First-principles data

1. amorphous In-Ga-Zn-O (In:Ga:Zn = 2:1:1), In atom (bonded to 6 O at 2.10 to 2.31 Å), non-defective cell, melt-quench realization 6: HSE06 on r²SCAN geometries (remark: such values missed their lab check, which had only other elements; a learned potential made the glass) quadrupole coupling C_Q of ¹¹⁵In 143 MHz
2. wurtzite AlN (space group P63mc), interstitial Co, in the lowest form on its migration path: HSE06 (remark: the supercell may bias an open shell's anisotropy; not checked against measurements) lowest principal value of the elastic dipole (positive if it expands the crystal) (charge +1, Fermi level at the valence band top) 9.8 eV, middle principal value of the elastic dipole (positive if it expands the crystal) (charge +1, Fermi level at the valence band top) 9.8 eV, highest principal value of the elastic dipole (positive if it expands the crystal) (charge +1, Fermi level at the valence band top) 12.6 eV
3. Mg:Hf₀.₅Zr₀.₅O₂, monoclinic P21/c, with Mg on 3.12% of cation sites, compensating V_O on 1.56% and uncompensated V_O on 3.12% of O sites, no applied stress, one SQS realization with cell contents Zr₁₆Hf₁₅MgO₆₁: GGA-PBEsol (remark: not checked against measurements) mean static permittivity (at fixed strain) 19.9, mean optical permittivity 5.77, lowest principal static permittivity (at fixed strain) 16.2, middle principal static permittivity (at fixed strain) 20.3, highest principal static permittivity (at fixed strain) 23.0
4. amorphous indium zinc oxide with an atomic In:Zn ratio of 1:5, O atom (bonded to 1 In and 3 Zn at 1.99 to 2.12 Å), non-defective cell, melt-quench realization 1: LAK on r²SCAN geometries (remark: such values missed their lab check; a learned potential made the glass) quadrupole coupling C_Q of ¹⁷O -3.49 MHz
5. anatase TiO2 (space group I41/amd), Cu on Ti's site, charge -1, spin 1, about D2d symmetry, nucleus: Ti with 6 O at 1.90 to 2.01 Å, 3.01 Å from the atom with the most spin, mean of 4 alike: PBEsol on HSE06 geometries (remark: not checked against measurements) quadrupole coupling eQVzz/h of ⁴⁷Ti -7.00 MHz
6. a-SiO₂ (4.1 OH/nm²), reaction O-H* + SiH3Me → O-SiH2Me* + H2 (first ligand exchange), 1.45 nm² supercell: transition-state theory on HSE06-D3(BJ)//r²SCAN+rVV10 with a ωB97M-V cluster correction (remark: r2SCAN+rVV10 missed its lab check on barriers; one patch of a glass that a learned potential made) log10 of the rate of crossing the barrier in s⁻¹ (from the gas at 1 Torr, per free site, 100 °C) -14.5, log10 of the rate of crossing the barrier in s⁻¹ (from the gas at 1 Torr, per free site, 200 °C) -11.2, log10 of the rate of crossing the barrier in s⁻¹ (from the gas at 1 Torr, per free site, 300 °C) -9.0, log10 of the rate of crossing the barrier in s⁻¹ (from the gas at 1 Torr, per free site, 400 °C) -7.5, log10 of the rate constant of crossing the barrier in s⁻¹ (from the adsorbed state, 100 °C) -11.2, log10 of the rate constant of crossing the barrier in s⁻¹ (from the adsorbed state, 200 °C) -6.5
7. gas-phase reaction cyclo[CH2CHCHCH2CHCHCHCH] → cyclo[CHCHCHCHCHCHCHCH] + H2: optB88-vdW//PBE0-D3(BJ) (remark: not checked against measurements) reaction enthalpy at 298 K 76.4 kJ/mol
8. (Zn, Ti)-codoped w-GaN with Zn on 8.33% and Ti on 8.33% of cation sites, (0001) film, 0% epitaxial strain, one Ga₄₀Zn₄Ti₄N₄₈ SQS supercell: r²SCAN (remark: not checked against measurements) static permittivity perpendicular to c (at fixed strain) 10.50, static permittivity along c (at fixed strain) 12.38
9. the reaction HCHO* → CH2* + O* on Ru(0001) precovered with 1.9 (EtCp) per nm², 1.59 nm² cell: optB88-vdW//rev-vdW-DF2 (remark: the same calculation in rev-vdW-DF2 missed its lab check on clean surfaces' barriers; the clean surface's cell may differ in width) energy of the transition state less that on the clean surface, both relative to the gas 0.10 eV
10. isolated neutral He–Kr atom pair, lowest electronic state found, unrestricted calculation: scalar-relativistic r²SCAN (remark: spin-contaminated, so the true ground state's may differ) net number of unpaired spins (0.1 Å apart) 0.00, net number of unpaired spins (0.125 Å apart) 0.00, net number of unpaired spins (0.9 Å apart) 0.00
11. near-interface C dangling bond with three Si back-bonds at SiO₂ on both polar faces of 4H-SiC, in model 4, 0.8 Å into the 4H-SiC from interface 2, the C face, (000-1), of 4H-SiC against SiO2, total charge 0, reaction: C• + H2 → C-H + H: HISS (remark: one path at one site in one model; the products have a lower arrangement; the same calculation in HSE06 missed its lab check) reverse barrier 0.31 eV, reaction energy (final less initial state) -0.11 eV
12. isolated neutral Al–Ga atom pair, lowest-energy state found, with respect to the isolated atoms: scalar-relativistic LDA (remark: not checked against measurements) interaction energy (1.8 Å apart) 0.709 eV, interaction energy (2 Å apart) -1.077 eV, interaction energy (2.2 Å apart) -1.798 eV
13. bare TiN(100), WF6 adsorbed on a full inhibitor layer of acetylacetone (enol) (bound by Hacac → C5H7O2* + ½ H2; 3.4 per nm²), less one molecule per cell,, 1.78 nm² cell: r²SCAN+rVV10 (remark: it binds more strongly between the inhibitors; its electronic state is in doubt; the adsorbed precursor is ionized, so this holds only at about one per cell) shortest distance from the molecule's F to an inhibitor's H 2.17 Å, height of the precursor's W above the undisturbed layer's top heavy atom 2.4 Å, net Bader charge of the adsorbed molecule -0.73 e
14. amorphous In-Ga-Zn-O (In:Ga:Zn = 5:1:3), O atom (bonded to 1 Ga and 2 Zn; 2.65 Å from the defect) at an O vacancy holding one H (charge -1; as H on metal; the missing O was bonded to 1 Ga and 2 Zn; nearest metals Zn at 2.0 Å, Zn at 2.0 Å, Ga at 2.1 Å, In at 2.6 Å and Ga at 3.3 Å): HSE06 on r²SCAN geometries (remark: such values missed their lab check; a learned potential made the glass; metals trap two of the electrons, and in HSE06 such forms are almost never as stable as charge +1) quadrupole coupling C_Q of ¹⁷O 4.54 MHz
15. amorphous In-Ga-Zn oxide (In:Ga:Zn = 2:1:2), O atom (bonded to 2 Ga and 2 Zn; 2.53 Å from the defect) at interstitial H (charge -1; as a hydroxyl; nearest metals Zn at 2.4 Å, Ga at 2.5 Å, Ga at 2.6 Å, In at 2.8 Å and Ga at 2.8 Å): r²SCAN (remark: not checked against measurements; a learned potential made the glass; the structure isn't a minimum in HSE06; it may ionize in a larger cell; metals trap two of the electrons, and in HSE06 such forms are almost never as stable as charge +1; includes a lasting rearrangement of the glass; without the cell's charged background, about 0.2 eV higher per unit of positive charge; with the core hole its sign may differ) initial-state O 1s binding-energy shift (relative to its element's mean in the defect-free film) 0.44 eV, initial-state O 1s binding-energy shift (relative to the same atom without the defect) 0.04 eV
16. crystalline silicon (Fd-3m) with 9.2×10²⁰ cm⁻³ of bismuth impurities occupying 1.85% of the lattice sites, periodically repeated neutral dopants, lattice constants fixed at the undoped r2SCAN values: r²SCAN mean linear lattice strain if the cell were freed 0.422 %, linear lattice strain per dopant density 4.60 Å³
17. wurtzite Al0.83Sc0.17N with Lu on 4.17% of the cation sites, stress-free, one quasi-random Al38Sc8Lu2N48 cell, single domain: r²SCAN+rVV10 (remark: not checked against measurements) piezoelectric constant e33 1.98 C/m², piezoelectric constant e31 -0.69 C/m², piezoelectric constant e15 -0.30 C/m², piezoelectric constant e31,f of a clamped film -1.60 C/m²
18. the reaction CH2CHCC* → CHCHCC* + H* on Mo(110): rev-vdW-DF2 C-H distance in the transition state (breaking bond) 1.62 Å, magnitude of the transition state's imaginary frequency (rigid slab) 1010 cm-1, net Bader charge on the adsorbate in the transition state -1.88 e, zero-point correction to the forward barrier -0.15 eV
19. gas-phase reaction SiMe3(NMe2) + NH3 → SiMe3(NH2) + HNMe2: transition-state theory on ωB97M-V//PBE0-D3(BJ) (remark: not checked against measurements; the barrier from the reactants' complex may be much higher) log10 of the rate per molecule in s⁻¹ under 100 Pa of the co-reactant (200 °C) -13.5, log10 of the rate per molecule in s⁻¹ under 100 Pa of the co-reactant (300 °C) -10.9, log10 of the rate per molecule in s⁻¹ under 100 Pa of the co-reactant (400 °C) -9.0
20. wet-etch step in which aqueous F⁻ breaks the Si-Ge bond of the SiGe cluster model SiF₃-GeH₃, associative attack at 1 molar etchant, with 3 more water molecules included explicitly: ωB97M-V/SMD//B3LYP-D4 (remark: this method missed its lab check; the change with temperature is unreliable; ωB97M-V's barriers for Ge and SiGe are far above those from measured etch rates) Gibbs energy barrier at 80 °C (largest rise from the reactants or any minimum reached first) 53.7 kJ/mol, log10 of the Eyring rate per bond in s⁻¹ (80 °C, 1 mol/L of etchant) 4.9
21. a-HfO₂ (6.7 OH/nm²), (cyclopentadienyl)tris(dimethylamido)hafnium adsorbed on a full inhibitor layer of 3-hexyne (bound by hexyne + H* → C6H11*; 2.5 per nm²), 1.19 nm² supercell: r²SCAN+rVV10 (remark: not checked against measurements; one patch of a glass that a learned potential made) molecular adsorption energy (negative if bound) -0.77 eV
22. β-Si₃N₄(0001) slab terminated by 6.0 NH₂ and 6.0 NH per square nanometer of surface, surface N atom (bonded to 2 Si, and to Hf of the adsorbate; 1.5 Å below the adsorbate-free surface's top heavy atom) beside the adsorbed product of the step N-HfCl3* + NH3 → N-HfCl2(NH2)* + HCl (earlier: HfCl4 binds at N-H and loses Cl as HCl), coverage 0.67 × 10¹⁴ cm⁻²: r²SCAN on r²SCAN+rVV10 geometries (remark: the product may have lower forms) Bader charge of N (ground state) -2.13 e, Bader charge of N (with the core hole, counting its charge) -1.62 e
23. interstitial Cl in non-crystalline In-Ga oxide of metal ratio In:Ga = 3:1, site with chloride when q = -1, Cl–In bond lengths 2.56 and 2.63 Å, n-type limit with EF at the CBM, vs. 1/2 Cl₂: HISS (remark: a learned potential made the glass; not checked against measurements; one site in one model) formation energy (charge -1) -0.46 eV
24. 1L-In₂S₃ (α-In₂Se₃ type), in a form with sixfold metals and the middle anion centred (AbCaB), on the polar form's lattice: HSE06 on r²SCAN+rVV10 geometries (remark: not checked against measurements) energy relative to the polar form 130.22 meV per 5-atom cell